Calculated properties

Formula & Space group & Functional & Remark & Ga$_{2}$O$_{3}$–Sc$_{2}$O$_{3}$ mixing energy (R$\bar{3}$ endmembers as reference) [meV/atom] \\
\hline
ScGaO$_{3}$ & R$\bar{3}$, rhombohedral & revPBE & doubtful: it includes the strain energy of another functional's geometry & -11.00 \\